DFT results

Crystal & Symmetry & System & Method & Result & expt. \\
\hline
As1 Be2 Ge2 P3 & C2 & - & r2SCAN+rVV10 & mass per unit volume 3.84 g/cm³; decomposition energy (negative if stable) 3 meV per atom; cohesive energy E_c 4.02 eV atom⁻¹ & - \\
Al1 B4 Yb1 & Pbam & - & PBEsol & mass per unit volume 6.92 g/cm³; decomposition energy (negative if stable) -50 meV per atom; electronic density of states at the Fermi level N(E_F) 0.31 per eV per atom & - \\
As3 Cu1 Ge2 & Cc & - & r2SCAN+rVV10 & mass per unit volume 5.53 g/cm³; decomposition energy (negative if stable) -8 meV per atom; cohesive energy E_c 3.63 eV atom⁻¹; electronic density of states at the Fermi level N(E_F) 0.03 per eV per atom & - \\
Ba7 O72 Sr1 Te8 W16 & Cm & - & r²SCAN & mass per unit volume 6.63 g/cm³; decomposition energy (negative if stable) 2 meV per atom; cohesive energy E_c 5.81 eV atom⁻¹ & - \\
Ti5Nb2O14 & Cmmm & - & r²SCAN & mass per unit volume 4.73 g/cm³; decomposition energy (negative if stable) 13 meV per atom; cohesive energy E_c 6.79 eV atom⁻¹; electronic density of states at the Fermi level N(E_F) 0.34 per eV per atom & - \\
As1 O4 Tl3 & P63 & - & r²SCAN & mass per unit volume 7.25 g/cm³; decomposition energy (negative if stable) -91 meV per atom; cohesive energy E_c 3.72 eV atom⁻¹ & - \\
Co4 La3 Si4 & I-43m & - & r²SCAN & mass per unit volume 6.50 g/cm³; decomposition energy (negative if stable) 45 meV per atom; cohesive energy E_c 5.09 eV atom⁻¹; electronic density of states at the Fermi level N(E_F) 0.42 per eV per atom & - \\
In1 Sb5 Zn2 & Cm & - & r2SCAN+rVV10 & mass per unit volume 6.69 g/cm³; decomposition energy (negative if stable) 178 meV per atom; cohesive energy E_c 2.41 eV atom⁻¹; electronic density of states at the Fermi level N(E_F) 0.27 per eV per atom & - \\
K1 La1 Se4 & P4/nbm & - & r²SCAN & mass per unit volume 4.69 g/cm³; decomposition energy (negative if stable) -4 meV per atom; cohesive energy E_c 3.90 eV atom⁻¹ & - \\
FeSi-type ReSi & - & - & r²SCAN & mass per unit volume 13.13 g/cm³; decomposition energy (negative if stable) 52 meV per atom; cohesive energy E_c 6.40 eV atom⁻¹; electronic density of states at the Fermi level N(E_F) 0.62 per eV per atom & density 13.04 g/cm³ (X-ray) \\
P1 Pt1 Sc1 & Pnma & - & r²SCAN & mass per unit volume 9.50 g/cm³; decomposition energy (negative if stable) -10 meV per atom; cohesive energy E_c 5.72 eV atom⁻¹; electronic density of states at the Fermi level N(E_F) 0.05 per eV per atom & - \\
C18 Ga17 Nb36 Si1 & P-6m2 & - & r²SCAN & mass per unit volume 7.64 g/cm³; decomposition energy (negative if stable) 7 meV per atom; cohesive energy E_c 6.46 eV atom⁻¹; electronic density of states at the Fermi level N(E_F) 0.39 per eV per atom & - \\
Sc3InO & Pm-3m & - & r²SCAN & mass per unit volume 5.06 g/cm³; decomposition energy (negative if stable) -25 meV per atom; cohesive energy E_c 5.08 eV atom⁻¹; electronic density of states at the Fermi level N(E_F) 0.65 per eV per atom & - \\
O6 Rh1 Sc3 & R-3 & - & r2SCAN+rVV10 & mass per unit volume 4.81 g/cm³; decomposition energy (negative if stable) 11 meV per atom; cohesive energy E_c 6.70 eV atom⁻¹ & - \\
B1 O2 Tl1 & P41 & - & r²SCAN & mass per unit volume 6.35 g/cm³; decomposition energy (negative if stable) -7 meV per atom; cohesive energy E_c 5.46 eV atom⁻¹ & - \\
O5 Sc2 V1 & P1 & - & r2SCAN+U & mass per unit volume 4.16 g/cm³; decomposition energy (negative if stable) -3 meV per atom & - \\
Ca1 Cu16 Ge8 Hg7 S32 & Cm & spin-paired calculation & r2SCANh & mass per unit volume 5.28 g/cm³ & - \\
Al2 Fe3 & Fdd2 & - & r²SCAN & mass per unit volume 5.81 g/cm³; decomposition energy (negative if stable) 82 meV per atom; cohesive energy E_c 4.39 eV atom⁻¹; electronic density of states at the Fermi level N(E_F) 0.48 per eV per atom & - \\
Cd1 O4 Sc2 & Fd-3m & - & r²SCAN & mass per unit volume 4.86 g/cm³; decomposition energy (negative if stable) 1 meV per atom; cohesive energy E_c 6.03 eV atom⁻¹ & - \\
melilite-type Sr2ZnGe2O7 & - & - & r²SCAN & mass per unit volume 4.67 g/cm³; decomposition energy (negative if stable) -19 meV per atom; cohesive energy E_c 5.12 eV atom⁻¹ & - \\
NbS3-I & - & - & r2SCAN+rVV10 & mass per unit volume 4.09 g/cm³; decomposition energy (negative if stable) 21 meV per atom; cohesive energy E_c 4.95 eV atom⁻¹ & density 4.143 g/cm³ (distorted ZrSe3 type) \\
La2 Rh4 Sb3 Sn1 & P-4m2 & - & r2SCAN+rVV10 & mass per unit volume 9.08 g/cm³; decomposition energy (negative if stable) -5 meV per atom; cohesive energy E_c 5.30 eV atom⁻¹; electronic density of states at the Fermi level N(E_F) 0.52 per eV per atom & - \\
BiCoO3 & Pnma & - & r2SCAN+rVV10 & mass per unit volume 9.72 g/cm³; decomposition energy (negative if stable) 80 meV per atom; cohesive energy E_c 4.50 eV atom⁻¹ & - \\
Mg5 O30 Ti13 & Pm & - & r²SCAN & mass per unit volume 3.72 g/cm³; decomposition energy (negative if stable) 0 meV per atom; cohesive energy E_c 6.49 eV atom⁻¹; electronic density of states at the Fermi level N(E_F) 0.14 per eV per atom & - \\